Relaxed structures from a DFT study of interstitial H in amorphous In-Sn-Zn oxide (In:Sn:Zn = 4:1:1)

They can include metastable forms and reference structures, such as a clean host or a free molecule. Learned potentials proposed many of the starting structures, and made any amorphous part.

A periodic cell (HIn40O90Sn10Zn10, charge -1), relaxed in r2SCAN:
151
Lattice="12.4698 0 0 0 12.4698 0 0 0 12.4698" pbc="T T T"
O 12.292 9.402 0.222
In 5.841 1.454 0.273
In 3.926 6.252 0.313
O 1.833 7.079 0.342
O 3.689 1.034 0.386
O 7.889 6.871 0.64
In 10.197 5.981 0.827
O 5.235 4.58 0.95
Zn 1.676 0.103 0.952
O 7.661 0.7 1.038
O 12.305 5.151 1.015
O 9.435 11.22 1.047
Sn 7.351 11.159 1.262
O 5.29 11.425 1.258
O 6.685 9.193 1.424
In 10.591 9.441 1.368
O 10.452 2.694 1.549
In 0.079 3.074 1.522
Sn 4.611 9.452 1.458
O 7.747 3.506 1.586
O 2.293 3.402 1.657
O 2.617 9.612 1.679
In 10.45 0.461 1.831
O 0.056 0.762 2.026
O 4.88 7.364 1.964
In 0.704 6.914 2.148
O 11.122 7.527 2.073
O 5.547 1.825 2.406
Sn 7.113 7.482 2.442
Zn 4.314 0.251 2.563
Sn 6.077 3.854 2.663
O 2.491 12.21 2.732
O 9.635 5.415 2.794
In 9.174 3.361 3.148
O 10.727 10.525 3.128
O 2.326 5.992 3.197
O 8.814 8.29 3.29
O 7.454 11.18 3.325
O 6.787 5.711 3.406
Sn 2.519 3.897 3.535
O 4.43 9.827 3.49
O 9.387 0.993 3.555
O 0.58 3.15 3.632
In 7.17 0.892 3.679
In 2.412 10.16 3.711
O 4.458 4.389 3.764
O 0.9 8.562 3.795
In 1.021 0.85 3.872
In 4.389 6.727 3.908
Sn 10.263 6.927 3.935
O 12.126 6.046 4.119
O 7.236 3.071 4.228
O 6.304 8.035 4.363
In 9.045 10.257 4.463
O 5.259 12.431 4.483
O 2.746 1.948 4.611
Zn 11.821 4.231 4.661
In 11.947 9.925 4.681
O 0.958 11.306 4.736
In 5.879 10.223 4.841
O 10.23 3.239 4.895
In 1.388 6.786 5.14
O 3.167 7.884 5.197
O 10.715 8.385 5.303
O 2.355 4.594 5.497
In 7.179 6.28 5.515
O 7.83 0.874 5.689
O 9.357 6.144 5.651
O 10.506 11.188 5.733
In 10.108 1.127 5.755
O 12.429 1.177 5.772
Sn 4.092 0.814 5.943
Zn 4.337 4.234 5.883
O 5.012 6.018 5.867
O 7.589 10.361 6.024
O 3.128 11.389 6.144
O 5.051 2.55 6.253
In 1.359 2.907 6.37
In 7.173 2.768 6.482
O 12.137 4.057 6.63
Zn 10.003 4.353 6.664
In 1.162 12.098 6.776
O 7.186 4.75 7.019
O 0.423 6.921 6.969
In 4.292 7.709 6.96
O 5.389 9.521 7.076
O 2.435 1.323 7.165
O 9.278 2.69 7.211
In 10.511 7.4 7.212
In 7.257 12.22 7.297
O 6.947 7.265 7.413
O 5.141 12.33 7.46
O 9.595 0.102 7.726
O 9.255 8.999 7.762
O 0.157 10.685 7.832
O 2.879 9.001 7.864
In 10.494 10.698 7.91
Sn 7.293 9.119 8.045
Sn 3.922 10.749 8.011
O 10.507 5.546 8.232
O 1.975 3.82 8.349
In 0.23 5.126 8.345
O 6.975 1.694 8.39
In 1.094 8.282 8.517
Sn 6.418 5.674 8.683
O 4.577 6.715 8.787
O 11.507 8.283 8.824
O 7.526 10.924 8.848
In 8.963 1.63 8.99
Zn 2.073 1.875 9.048
O 2.534 11.873 9.02
O 5.195 4.115 9.139
O 0.325 1 9.426
In 3.336 5.046 9.48
O 1.515 6.377 9.572
Zn 5.682 2.283 9.78
O 6.91 8.412 9.943
O 4.628 10.411 9.898
In 0.628 11.4 9.932
O 7.843 5.474 10.014
O 10.969 10.86 10.083
In 9.971 5.05 10.205
O 3.494 2.04 10.304
O 12.126 4.251 10.282
O 1.047 9.317 10.337
H 8.541 0.342 10.355
O 9.839 2.846 10.355
Zn 6.348 11.202 10.354
Zn 5.063 8.203 10.502
O 5.647 0.48 10.847
In 11.787 2.135 10.82
In 11.372 8.715 10.85
In 3.632 12.35 10.875
O 5.38 6.341 11.311
O 11.137 6.612 11.382
In 9.448 11.498 11.358
O 6.865 2.884 11.517
O 2.757 4.82 11.516
In 0.685 5.695 11.53
Zn 7.814 8.468 11.689
O 7.493 10.643 11.777
O 1.861 11.552 11.792
In 6.959 5.062 12.034
O 9.63 9.047 11.95
O 10.43 0.861 12.097
O 9.184 4.638 12.124
O 4.04 8.718 12.095
O 0.832 2.198 12.22
In 2.859 2.84 12.19
In 1.885 9.281 12.245
In 8.88 2.513 12.409

A periodic cell (HIn40O90Sn10Zn10, charge -1), relaxed in HSE06:
151
Lattice="12.4698 0 0 0 12.4698 0 0 0 12.4698" pbc="T T T"
O 12.314 9.394 0.207
In 5.879 1.496 0.277
O 3.755 1.058 0.401
In 3.915 6.19 0.358
O 1.854 7.064 0.358
O 7.865 6.867 0.661
In 10.218 5.998 0.83
Zn 1.577 0.051 0.944
O 5.27 4.584 0.972
O 12.311 5.163 1.01
O 9.463 11.236 1.037
O 7.654 0.684 1.06
Sn 7.355 11.157 1.26
O 5.298 11.389 1.266
O 6.694 9.185 1.434
In 10.629 9.45 1.351
In 0.074 3.098 1.533
Sn 4.616 9.439 1.453
O 10.457 2.721 1.559
O 7.762 3.501 1.599
O 2.627 9.638 1.638
O 2.292 3.427 1.655
In 10.409 0.507 1.817
O 0.009 0.735 2.042
O 4.862 7.358 1.971
O 11.125 7.532 2.084
In 0.707 6.907 2.155
O 5.569 1.842 2.41
Zn 4.284 0.285 2.472
Sn 7.109 7.475 2.459
Sn 6.096 3.863 2.677
O 2.46 12.22 2.699
O 9.666 5.418 2.789
O 10.69 10.443 3.141
In 9.176 3.381 3.154
O 2.319 5.988 3.212
O 7.455 11.18 3.312
O 6.812 5.711 3.42
O 8.79 8.245 3.366
Sn 2.529 3.892 3.533
O 4.391 9.791 3.493
O 9.378 0.997 3.556
O 0.592 3.144 3.617
In 2.384 10.184 3.647
In 7.158 0.892 3.668
O 4.461 4.4 3.749
O 0.916 8.565 3.78
In 1.01 0.85 3.863
In 4.376 6.754 3.928
Sn 10.268 6.916 3.95
O 12.132 6.04 4.122
O 7.245 3.069 4.226
O 6.274 8.032 4.353
In 9.019 10.245 4.459
O 5.241 12.42 4.458
O 2.747 1.927 4.583
Zn 11.844 4.22 4.665
In 11.936 9.905 4.676
O 0.946 11.291 4.714
In 5.859 10.239 4.803
O 10.243 3.24 4.88
In 1.371 6.793 5.143
O 3.153 7.842 5.247
O 10.795 8.319 5.332
O 2.36 4.557 5.485
In 7.173 6.296 5.524
O 7.818 0.867 5.676
In 10.095 1.146 5.734
O 12.423 1.167 5.747
O 9.345 6.144 5.657
O 10.485 11.129 5.725
Sn 4.085 0.805 5.915
Zn 4.35 4.236 5.857
O 5.019 6.029 5.871
O 7.547 10.356 5.993
O 5.048 2.535 6.226
O 3.117 11.396 6.156
In 1.364 2.905 6.369
In 7.162 2.754 6.467
O 12.147 4.046 6.639
Zn 10.012 4.361 6.658
In 1.159 12.093 6.747
O 7.154 4.735 7.001
O 0.48 6.891 7
In 4.285 7.708 6.99
O 2.424 1.322 7.134
O 5.386 9.504 7.134
O 9.264 2.7 7.178
In 10.5 7.409 7.234
In 7.243 12.21 7.27
O 6.969 7.251 7.442
O 5.139 12.324 7.417
O 9.615 0.117 7.69
O 9.24 9.008 7.768
O 0.126 10.743 7.835
O 2.892 9.005 7.915
In 10.481 10.71 7.903
Sn 3.914 10.771 8.021
Sn 7.277 9.112 8.069
O 10.521 5.557 8.237
In 0.246 5.116 8.349
O 7.001 1.68 8.37
O 1.98 3.813 8.355
In 1.116 8.245 8.544
Sn 6.417 5.635 8.663
O 4.587 6.66 8.781
O 11.524 8.296 8.816
O 7.52 10.93 8.822
In 8.988 1.639 8.953
Zn 2.063 1.834 9.032
O 2.513 11.897 9.002
O 5.205 4.09 9.164
O 0.299 1.005 9.461
In 3.343 5.001 9.503
O 1.529 6.357 9.594
Zn 5.736 2.276 9.784
O 4.613 10.548 9.911
In 0.627 11.405 9.912
O 7.83 5.491 10.009
O 6.89 8.456 9.974
O 10.955 10.86 10.096
In 9.975 5.069 10.201
H 8.559 0.349 10.32
O 3.438 2.015 10.329
O 9.841 2.868 10.32
O 12.13 4.262 10.289
O 1.046 9.325 10.33
Zn 6.372 11.242 10.353
Zn 5.081 8.116 10.549
In 11.782 2.165 10.821
In 11.371 8.725 10.843
O 5.668 0.53 10.86
In 3.648 12.363 10.876
O 5.343 6.301 11.345
O 11.155 6.618 11.377
In 9.46 11.548 11.363
O 6.904 2.915 11.537
O 2.753 4.786 11.53
In 0.694 5.698 11.534
Zn 7.827 8.495 11.713
O 7.526 10.669 11.779
O 1.862 11.569 11.773
In 6.964 5.085 12.041
O 9.652 9.008 11.982
O 10.392 0.922 12.096
O 9.198 4.675 12.117
O 4.053 8.749 12.083
In 2.823 2.803 12.202
In 1.903 9.273 12.221
O 0.796 2.196 12.253
In 8.897 2.568 12.401
